Simulation summary

HSE06 run on stannite-type copper zinc germanium sulfide, Bi_Zn defect, 1 in 4 (remark: doubtful: it includes the strain energy of another functional's geometry) finished: energy of substitution = 3.7 eV
r2SCAN run on wolframite-type ScNbO4 [P2/c], K substituting for Sc, 1 in 8 finished: energy of substitution = 10.2 eV
SG4 run on monoclinic HgGa4P4Se [#8], Sn_P defect (site 1 of 4), 1 in 12 finished: energy of substitution = 1.5 eV
HSE06 run on hexagonal BaPd6Ge4 [#187], Zn_Ge defect (9-fold site), 1 in 12 (remark: doubtful: it includes the strain energy of another functional's geometry) finished: energy of substitution = 0.0 eV
LDA run on monoclinic SnGe6S3Te4 [#8], I_S defect (next to 3 Ge), 1 in 6 finished: energy of substitution = 0.6 eV
HSE06 run on orthorhombic strontium pyrotantalate [#63], K_Sr defect (12-fold site), 1 in 8 finished: energy of substitution = 5.6 eV
PBEsol run on Ruddlesden-Popper barium orthostannate, Si_O defect (next to 1 Sn), 1 in 20 finished: energy of substitution = 7.8 eV
r2SCAN run on tetragonal Ca3Ni4Cu4 [#121], Ag_Cu defect, 1 in 12 finished: energy of substitution = 0.1 eV
PET-OMAD-S (machine-learned potential) run on TiS [P63/mmc], Cu substituting for Ti, 1 in 18 finished: energy of substitution = 2.9 eV
rVV10 run on HfSe3 [P21/m], Ru substituting for Hf, 1 in 8 finished: energy of substitution = 4.2 eV
r2SCAN run on full-Heusler Co2FeSi, Ge_Si defect, 1 in 8 finished: energy of substitution = 0.9 eV
PET-OMAD-S (machine-learned potential) run on LuAuAl [P31m], Hf substituting for Lu, 1 in 9 finished: energy of substitution = 0.7 eV
PBEsol run on hexagonal Nb3S4 [#176], Pd_Nb defect, 1 in 12 finished: energy of substitution = 2.5 eV
PBEsol run on tetragonal Ba2ZnAl7 [#115], Y_Ba defect, 1 in 8 finished: energy of substitution = 0.1 eV
r2SCAN run on orthorhombic W3Mo3Al2 [#25], In_Al defect (site 1 of 2), 1 in 8 finished: energy of substitution = 1.8 eV
BEEF-vdW run on RuO2 [P42/mnm], Si substituting for O, 1 in 16 (remark: doubtful: it includes the strain energy of another functional's geometry) finished: energy of substitution = 4.5 eV